DFT results

* α-O, uniaxial [010] strain of -1%: rev-vdW-DF2 maximum local spin moment 0.808 μB